Simulation summary

Task: estimate the DFT (r2SCAN) result for an O atom (bonded to 1 In and 3 Zn; 3.33 Å from the defect) at an O vacancy (charge 0; the missing O was bonded to 1 In and 3 Zn; nearest metals Zn at 1.6 Å, In at 1.7 Å, Zn at 1.8 Å, Zn at 2.8 Å and Zn at 3.3 Å) in InGaZnO4 with an amorphous structure (remark: not checked against measurements; a learned potential made the glass; includes a lasting rearrangement of the glass; with the core hole its sign may differ).
Answer: O 1s binding energy shift without final-state effects, relative to the O average in the defect-free film 0.15 eV and initial-state ΔBE(O 1s) vs. the same atom without the defect 0.04 eV